Calculated properties

a single silicon atom on an unsupported h-BN monolayer missing one boron atom was studied in transition-state theory on rev-vdW-DF2 on r2SCAN+rVV10 geometries (remark: not checked against measurements; only between two bound sites, not for getting free; leaving the opening costs more; rough, by a factor of ten or more; no tunnelling), where its common logarithm of the rate per second of passage over the barrier through the sheet, from where it lands, at 25 °C equals -22.8 and its common logarithm of the rate per second of passage over the barrier through the sheet, from where it lands, at 400 °C equals -2.9.
The reaction NH3(g) + CH3* → NH2* + CH4(g) (exchange with a surface group; the molecule's H atom bonds to the surface group's C atom, and the rest of the molecule stays on the surface) at a surface Sc atom next to N on otherwise clean GaN(10-10) (a neighbouring N bears H, 1.32 nm² cell) was studied in transition-state theory on rev-vdW-DF2//r2SCAN+rVV10 (remark: not checked against measurements), where its log10 of the rate constant in s⁻¹ from the adsorbed state at 700 °C equals 11.2, its log10 of the rate constant in s⁻¹ from the adsorbed state at 900 °C equals 11.4 and its log10 of the rate constant in s⁻¹ from the adsorbed state at 1100 °C equals 11.6.
Within transition-state theory on rev-vdW-DF2//r2SCAN+rVV10, the ligand transfer F* + HCOOH → HCOO* + HF, which hands HCOO to a top Sc atom (originally bonded to 5 F) on (100) ScF3 at the fivefold site (cell area 1.62 nm²) (remark: r2SCAN+rVV10 missed its lab check on barriers; a lower path may exist) is found to have a log10 of the rate in s⁻¹ at which a free site reacts over the barrier with the gas at 1 Torr, 350 °C of -1.3, a log10 of the rate constant (s⁻¹) from the adsorbed state at 150 °C of -7.5, a log10 of the rate constant (s⁻¹) from the adsorbed state at 250 °C of -3.7 and a log10 of the rate constant (s⁻¹) from the adsorbed state at 350 °C of -1.1.
the amorphous phase of Mo30Si45C25 (amorphized by a melt-quench cycle) was studied in LDA on PBEsol geometries (remark: some light atoms bonded to each other; a learned potential made the glass), where its DOS at EF equals 0.39 states/(eV atom).
Within r2SCAN+rVV10, magnesium- and silicon-codoped wurtzite AlN, with 16.7% and 16.7% of cation sites occupied, respectively (biaxially strained (+2%) (0001) film, single Al32Mg8Si8N48 SQS, coherent polarization reversal through the layered hexagonal phase) is found to have an average displacement of the anions with respect to the cations of 1.104 Å and an effective anion charge averaged over the switching path of -3.04 e.
F_i defect in amorphous Ga-Zn oxide, cation ratio Ga:Zn = 1:2 (site where it relaxes to a fluoride ion in the -1 charge state, d(F–Zn) = 2.06, 2.12, 2.12 Å, EF = EC, μ_F = ½E(F2)) was studied in DD-PBE0 (remark: a learned potential made the glass; not checked against measurements; one site in one model), where its ΔEf (charge -1) equals -4.28 eV.
Within optB88-vdW on rev-vdW-DF2 geometries, an ordered monolayer of the phosphonic acid C18H39O3P (R-PO(OH)2 → RPO3H* + ½ H2, R = octadecyl) on bare W(110) (4.04 molecules per nm², 2 per cell) (remark: not checked against measurements; noisy by about 0.05 eV) is found to have a work function of the surface without the monolayer of 5.07 eV.
Within r2SCAN+rVV10, the reaction Zn-O + HF → Zn-F + H-O of one molecule with one Zn-O bond in Zn2SiO4 glass (at a 2.03 Å bond chosen for low product energy, attacked Zn: 4 O, leaving O: 1 Si + 2 Zn at 91° and 139° to the bond) (remark: a learned potential made the glass; other bonds change too; the molecule splits at another bond first; the attacked bond doesn't fully break) is found to have a ΔE_ZPE for the reaction (starting from the free gas and the empty glass) of 0.07 eV.
the reaction of [Bi(NH3)2(H2O)6]³⁺ with NH3 in water to yield [Bi(NH3)3(H2O)5]³⁺ and H2O was studied in r2SCAN-D4/SMD//B3LYP-D4 with no outer waters (remark: the same calculation in ωB97M-V/SMD missed its lab check; the method's mean absolute error on like measurements is 10.1 log units), where its log K for binding at 25 °C equals 4.0.
the aqueous oxidation of the Si-Sb bond of Si(OH)3-SbH2 (a cluster model of antimony-doped silicon) by HO2⁻ (3 extra explicit H2O, [etchant] = 1 M, multistep oxidation pathway) was studied in PBE0-D3(BJ)/SMD//B3LYP-D4 (remark: this method missed its lab check; the change with temperature is unreliable), where its log10 k (Eyring, per bond, k in s⁻¹, 80 °C, 1 M etchant) equals 6.3.
Within HSE06, interstitial W in cubic Sc2O3 (Ia-3) (remark: a lower state may be missing; a charge may not be stable; this method missed its lab check on levels) is found to have a PL FWHM (300 K, hole capture, initial charge +2) of 0.62 eV.
Within HSE06 on r2SCAN geometries, an In atom (bonded to 4 O; to 5 O without the defect; 3.34 Å from the defect) at an O vacancy (charge +2; the missing O was bonded to 2 In and 1 Zn; nearest metals In at 2.4 Å, Zn at 2.5 Å, In at 2.6 Å, In at 3.3 Å and In at 3.6 Å) in amorphous In-Ga-Zn-O (In:Ga:Zn = 10:1:1) (remark: such values missed their lab check, which had only other elements; a learned potential made the glass; the structure isn't a minimum in HSE06; includes a lasting rearrangement of the glass) is found to have a ¹¹⁵In nuclear quadrupole coupling constant (C_Q) of 212 MHz.
aqueous [Zn(C2H3O2)3(H2O)3]⁻ (octahedral, singlet, ligand bound by 3 carboxyl O; ligand, in any protonation state: acetate) was studied in ωB97M-V/SMD//B3LYP-D4 with no outer waters, where its intrinsic atomic orbital (IAO) charge of the Zn atom equals 1.54 e, its mean intrinsic atomic orbital charge per acetate ligand equals -0.80 e, its IAO charge per coordinated H2O (avg.) equals -0.05 e and its IAO partial charge of the most positively charged hydrogen atom equals 0.415 e.
Within HSE06, F_O-Ca_Zr in monoclinic ZrO2 (charge 0, spin 1/2, on the O site with 3 Zr at a mean 2.09 Å, about C1 symmetry, nucleus: O with 1 O at 2.13 Å and 4 Zr at 2.22 to 2.35 Å, 2.13 Å from the atom with the most spin) (remark: this charge is never the stable one) is found to have a p-orbital spin population in the atom's PAW sphere of 0.307 electrons.
S_C-B_C in C (Fd-3m) (charge 0, spin 1/2, about Cs symmetry, nucleus: C with 3 C at 1.50 to 1.55 Å and 1 S at 1.70 Å, 1.7 Å from the atom with the most spin, mean of 2 alike) was studied in r2SCAN on HSE06 geometries (remark: in a test radical the isotropic part was over 25% off the all-electron value), where its isotropic ¹³C hyperfine coupling constant equals 106 MHz and its anisotropic ¹³C HFC A_aniso (A∥ = A_iso + 2A_aniso) equals 9.33 MHz.
The reaction B-O + H2S → B-SH + H-O of one molecule with one B-O bond in borophosphosilicate glass (BPSG) with 3 B and 2 P atoms per 14 Si atoms (Si28B6P4O75 cell) (lowest located in a site search for this bond type) was studied in PBE0-D3(BJ) on r2SCAN+rVV10 geometries (remark: barely checked against measurements; the glass is a bond-switching model; probably about 0.2 eV too low, to judge by coupled cluster on molecules; the attacked bond doesn't fully break; a higher saddle may lie on the way), where its energy of the transition state with respect to the separated reactants (free molecule and glass) equals 1.00 eV.
Within binary-encounter-Bethe (BEB) theory on G0W0 levels//ωB97X-D3(BJ), gaseous ZrCl3(NCO) (name: trichloro(isocyanato)zirconium) (remark: not checked against measurements) is found to have a total electron ionization cross section at 12 eV of 0.0425 Å², a total electron ionization cross section at 15 eV of 2.02 Å², a total electron ionization cross section at 20 eV of 6.31 Å², a total electron ionization cross section at 30 eV of 12.2 Å², a total electron ionization cross section at 50 eV of 17.1 Å² and a total electron ionization cross section at 70 eV of 18.3 Å².
Within rev-vdW-DF2, Ir(acac)3 on Ir(100) (acac: acetylacetonate) is found to have a ZPE change on adsorption of -0.04 eV, an adsorbate net charge from Bader charge analysis of -0.35 e, a change in work function due to adsorption of one adsorbate per 1.86 nm² of -1.66 eV and an upper end of the adsorbate's harmonic vibrational spectrum of 3114 1/cm.
One impact of a neutral 25 eV Ar atom on α-quartz SiO2(0001) with 9.7 geminal silanols per nm² (incident along the normal, aimed at a point 0.1 Å from the highest Si atom, on a line that passes 1.36 Å from O at the top and 1.42 Å from O 0.2 Å below the top, slab at 0 K, depths below the host's highest atom, negative above it) was studied in r2SCAN molecular dynamics (remark: one trajectory, not a mean), where its projectile depth at 1.2 fs equals -3.02 Å, its projectile depth at 7.1 fs equals -2.37 Å, its projectile depth at 13 fs equals -1.73 Å, its projectile depth at 20.4 fs equals -1.01 Å, its projectile depth at 27.6 fs equals -0.53 Å and its projectile depth at 32.1 fs equals -0.39 Å.
A Zn atom (bonded to 3 O; to 4 O without the defect; 3.25 Å from the defect) at interstitial H (charge -1; as a hydroxyl; nearest metals In at 2.2 Å, In at 2.5 Å, Zn at 2.5 Å, In at 2.9 Å and Zn at 3.2 Å) in a-In-Zn-O (cation ratio In:Zn = 2:1) was studied in r²SCAN (remark: such values missed their lab check; a learned potential made the glass; it may ionize in a larger cell; metals trap two of the electrons, and in HSE06 such forms are almost never as stable as charge +1), where its nuclear quadrupole coupling constant C_Q of ⁶⁷Zn equals 49.1 MHz and its asymmetry parameter η of the electric field gradient tensor equals 0.33.
Within r²SCAN, P_Si-B_Ge in zinc-blende Si0.5Ge0.5 (F-43m) (an ordered alloy, charge 0, C3v symmetry, local vibrational mode: the 2nd highest of 5) is found to have a kinetic energy distribution (KED) fraction for the B atom in the defect of 0.77, a mode KE fraction on one Si at 2.12 Å from defect B (max. of 3 values) of 0.06, a kinetic energy fraction of the mode localized on the 2nd largest contributor of the 3 Si neighbors at 2.12 Å from the defect B of 0.06, a 3rd highest kinetic energy distribution (KED) fraction among the 3 silicon atoms 2.12 Å from the defect's boron of 0.06, a kinetic energy distribution (KED) fraction for the P atom in the defect of 0.05 and a tilt of the defect B atom's oscillation direction away from ⟨111⟩ of 0 deg.
Mg/Hf co-doped zinc-blende Al0.67Sc0.33N (4.17% Mg and 4.17% Hf, as fractions of cation sites) (fully relaxed, single Al28Sc16Hf2Mg2N48 SQS) was studied in r2SCAN+rVV10, where its effective coordination number of Hf equals 4.0, its average bond length of Hf equals 2.042 Å, its effective coordination number of N equals 3.8 and its average bond length of N equals 1.963 Å.
Within harmonic transition-state theory on rev-vdW-DF2, NiCl2* dissociation to NiCl* + Cl* on the Al/Ni termination of NiAl(110), Cl-precovered at 7.5 nm⁻² (A = 0.94 nm²) (remark: this method missed its lab check on clean surfaces' barriers; an adsorbed state may be short-lived; the saddle has no imaginary mode on a rigid slab; the layer rearranges into a higher form than its reference, and a lower one may exist) is found to have a log10(k1/s⁻¹), forward step, T = 200 °C of 9.6, a log10(k1/s⁻¹), forward step, T = 300 °C of 10.2 and a log10(k1/s⁻¹), forward step, T = 400 °C of 10.6.
layered hexagonal (held flat) AlN with Zn on 25% of the cation sites and Ge on 25% of the cation sites (stress-free, one quasi-random Al24Zn12Ge12N48 cell) was studied in HSE06 on r2SCAN+rVV10 geometries (remark: not checked against measurements), where its energy above the wurtzite phase equals 376.9 meV per formula unit.
Within HSE06 ΔSCF on r2SCAN+rVV10 geometries, a surface O atom (bonded to H and Ga, and to Al of the adsorbate; 0.2 Å below the adsorbate-free surface's top heavy atom; one of 2 alike) beside the adsorbed product of the step O-H* + AlMe2(OiPr) → O-AlMe(OiPr)* + CH4 on β-phase Ga2O3 (010) facet with a hydroxyl layer of 5.8 terminally bound and 5.8 bridge-bonded OH per nm² (surface concentration Γ = 0.73 nm⁻²) (remark: its lab check passed, but had no case like this; the product may have lower forms) is found to have a BE(O 1s) relative to E_vac of the surface prior to adsorption (single-line experimental calibration) of 537.12 eV and an EB(O 1s) − EB(substrate O 1s) of 1.37 eV.
An O atom (bonded to 3 Ga; 2.71 Å from the defect) at an O vacancy (charge 0; the missing O was bonded to 2 Ga and 1 Zn; nearest metals Ga at 1.4 Å, Ga at 1.7 Å, Zn at 2.3 Å, Ga at 3.1 Å and Ga at 3.1 Å) in amorphous Ga-Zn oxide (Ga:Zn = 2:1) was studied in r²SCAN (remark: not checked against measurements; a learned potential made the glass; with the core hole its sign may differ), where its initial-state O 1s core-level shift (CLS) from the mean O binding energy in the defect-free film equals 0.27 eV and its initial-state oxygen 1s core-electron binding energy minus that of the same atom without the defect equals -0.09 eV.
Within RPBE on r2SCAN geometries, Pd_i in Ti3SiC2 (P63/mmc) (remark: not checked against measurements) is found to have an E_sol(Pd) vs. bulk Pd of 0.48 eV.
neutral aqueous hydrolysis of SiF3–OSiH3 (a cluster mimicking SiO2) at the Si–O bond (+4 explicit H2O, pure H2O, associative) was studied in B3LYP-D4/C-PCM (remark: this method missed its lab check), where its ΔG at 25 °C from the lower to the upper of the two points defining the ωB97M-V barrier equals 36.2 kJ mol⁻¹.
An O atom (bonded to 2 In and 2 Ga; 3.12 Å from the defect) at an O vacancy holding one H (charge +1; as H on metal; the missing O was bonded to 2 Ga and 1 Zn; nearest metals Ga at 1.7 Å, Ga at 1.7 Å, Zn at 2.6 Å, Ga at 3.5 Å and Zn at 3.5 Å) in amorphous In-Ga-Zn oxide (In:Ga:Zn = 2:3:1) was studied in r²SCAN (remark: such values missed their lab check; a learned potential made the glass; includes a lasting rearrangement of the glass), where its C_Q(¹⁷O) equals 3.16 MHz and its asymmetry parameter η of the electric field gradient tensor equals 0.60.
Within RPBE on r2SCAN geometries, Be_Ta in tantalum nitride Ta4N5 (I4/m) (Δμi ≤ 0 and vacancy E_f ≥ 0 as the only bounds on the rich limits, no limits from other compounds) (remark: not checked against measurements) is found to have a heat of solution of bulk beryllium at the Ta-rich limit of 1.18 eV and a heat of solution of bulk beryllium at the N-rich limit of -0.59 eV.
A Ga atom (bonded to 4 O; to 5 O without the defect; 3.89 Å from the defect) at an O vacancy with one H 2.7 Å away (charge -1; as H on metal; the missing O was bonded to 2 In and 1 Ga; the metals nearest to the vacant site are In at 1.5 Å, Ga at 1.7 Å, In at 2.9 Å, Zn at 3.2 Å and In at 3.3 Å) in amorphous In-Ga-Zn-O (In:Ga:Zn = 3:1:1) was studied in r²SCAN (remark: not checked against measurements; a learned potential made the glass; metals trap two of the electrons, and in HSE06 such forms are almost never as stable as charge +1; includes a lasting rearrangement of the glass; without the cell's charged background, about 0.2 eV higher per unit of positive charge; with the core hole its sign may differ), where its initial-state Ga 1s core-level shift (CLS) from the mean Ga binding energy in the defect-free film equals 0.51 eV and its initial-state gallium 1s core-electron binding energy minus that of the same atom without the defect equals 0.48 eV.
Within HSE06 ΔSCF on r2SCAN+rVV10 geometries, a surface Si atom (bonded to O and 2 Si, and to O of the adsorbate; 1.4 Å below the adsorbate-free surface's top heavy atom) beside reacted SOCl2 (split into Cl2S (with no bond to the surface) and O (on Si)) on Si(100)-(2×1) with every dimer capped by one OH and one H, the OH groups aligned on one side of the row (surface concentration Γ = 0.85 nm⁻²) (remark: its lab check passed, but had no case like this; the surface is metastable, as it has a lower form; other products may be lower) is found to have a BE(Si 2p3/2) relative to E_vac of the surface prior to adsorption (single-line experimental calibration) of 105.34 eV and an EB(Si 2p3/2) − EB(substrate Si 2p3/2) of 1.66 eV.